DFT results

1. homoepitaxial Mo adatom at a close-packed step of Mo(110), Ge solute atoms sitting in every other site of the step edge: transition-state theory on r2SCAN+rVV10 (remark: this method missed its lab check on barriers; the adatom is metastable, as it's lower once it enters or rearranges the surface; the slab's magnetism may be an artefact; the added element's arrangement is assumed) k_hop,down per path (T = 25 °C) 2.7e-16 s⁻¹, k_hop,down per path (T = 100 °C) 1.2e-10 s⁻¹, k_hop,down per path (T = 250 °C) 0.00033 s⁻¹, k_hop,down per path (T = 400 °C) 1.2 s⁻¹